Calculated properties

- LiHfRh$_4$Zn$_2$ (P4/mmm): MS-PBEl density of states within about 0.2 eV of the Fermi level 0.481 states/eV per atom
- SnSiC2 (R3m): r2SCAN+rVV10 density of states within about 0.2 eV of the Fermi level 0.209 states/eV per atom
- Hf2Al2C3 (C2/m): AM05 density of states within about 0.2 eV of the Fermi level 0.288 states/eV per atom
- MgNi$_2$ (Fd$\bar{3}$m): LAK density of states within about 0.2 eV of the Fermi level 0.935 states/eV per atom
- ZnInSbSe (R3m): DFT (PBEsol) density of states within about 0.2 eV of the Fermi level 0.052 states/eV per atom, shear modulus (Hill average) 19.93 GPa, Young's modulus (Hill average) 52.41 GPa, elastic constant C11 73.82 GPa, elastic constant C12 33.08 GPa, elastic constant C13 30.46 GPa
- Y3Ir2AgIn3 (P-62m), at 2 GPa: DFT (r2SCAN) density of states within about 0.2 eV of the Fermi level 0.597 states/eV per atom
- TiV$_3$C$_3$ (R3m), under biaxial strain of -1.5% in the (0001) plane: DFT (r2SCAN) density of states within about 0.2 eV of the Fermi level 0.653 states/eV per atom, energy relative to the unstrained cell 6.201 meV/atom, mean in-plane stress, positive in tension -6.832 GPa
- In$_2$Se (indium(I) selenide) (C2/m), under biaxial strain of +2.4% in the (100) plane: DFT (r2SCAN) density of states within about 0.2 eV of the Fermi level 0.126 states/eV per atom
- NbVNi$_6$ (P$\bar{6}$m2): hybrid DFT (HSE06) density of states within about 0.2 eV of the Fermi level 0.321 states/eV per atom
- MgRuCo$_2$C (P4/mmm): DFT (PBEsol) density of states within about 0.2 eV of the Fermi level 1.034 states/eV per atom, spin polarisation near the Fermi level -52.96 %, shear modulus (Hill average) 113.6 GPa, Young's modulus (Hill average) 282.4 GPa, elastic constant C11 337.0 GPa, elastic constant C12 46.00 GPa
- Ag$_2$F$_3$ (P4/mmm): LDA (VWN) density of states within about 0.2 eV of the Fermi level 0.413 states/eV per atom
- Zr2Sn (I4/mcm): DFT (PBEsol) density of states within about 0.2 eV of the Fermi level 0.536 states/eV per atom
- CuSnSb$_2$ (I$\bar{4}$2d): WC density of states within about 0.2 eV of the Fermi level 0.524 states/eV per atom
- HfNiGa (P$\bar{6}$2m), +3% strain along the [0001] axis, no transverse cell relaxation: WC density of states within about 0.2 eV of the Fermi level 0.410 states/eV per atom
- Ti4MoGeSi2 (Imm2), +2.4% biaxial strain in the (001) plane, other dimensions held: hybrid DFT (HSE06) density of states within about 0.2 eV of the Fermi level 0.459 states/eV per atom, energy relative to the unstrained cell 17.05 meV/atom, mean in-plane stress, positive in tension 7.253 GPa
- HfFe$_2$Al (Fm$\bar{3}$m): DFT (PBEsol) density of states within about 0.2 eV of the Fermi level 1.021 states/eV per atom, mean Fermi velocity 2.088 10⁵ m/s, spin polarisation near the Fermi level -71.11 %, largest spin moment on one atom 0.511 μB
- Cr$_3$Ge (P6$_3$/mmc): PBEsol+SOC density of states within about 0.2 eV of the Fermi level 0.975 states/eV per atom
- Pd$_2$BiTe (P$\bar{6}$m2), +2.4% strain along the [1$\bar{1}$00] axis, no transverse cell relaxation: HISS density of states within about 0.2 eV of the Fermi level 0.363 states/eV per atom, mean Fermi velocity 6.876 10⁵ m/s, energy relative to the unstrained cell 5.080 meV/atom, uniaxial stress, positive in tension 3.144 GPa
- Ag$_9$Cu (C2/m), at 16 GPa: DFT (r2SCAN) density of states within about 0.2 eV of the Fermi level 0.226 states/eV per atom
- W$_3$Pd$_2$ (I4/mmm), under biaxial strain of +1% in the (110) plane: DFT-LDA density of states within about 0.2 eV of the Fermi level 0.768 states/eV per atom
- Fe2Pd2Ni3 (C2/m), -0.8% biaxial strain in the (001) plane: SOGGA density of states within about 0.2 eV of the Fermi level 0.956 states/eV per atom, spin polarisation near the Fermi level -70.08 %, largest spin moment on one atom 2.815 μB
- Ir$_2$CuAl$_4$ (R$\bar{3}$m), under biaxial strain of +1.5% in the (0001) plane: rMS-RPBEl density of states within about 0.2 eV of the Fermi level 0.240 states/eV per atom
- BaMgIn$_3$ (I$\bar{4}$m2), at 2 GPa: DFT (r2SCAN) density of states within about 0.2 eV of the Fermi level 0.297 states/eV per atom
- Sc$_2$TiAs$_3$ (P$\bar{3}$m1): DFT (r2SCAN) density of states within about 0.2 eV of the Fermi level 0.403 states/eV per atom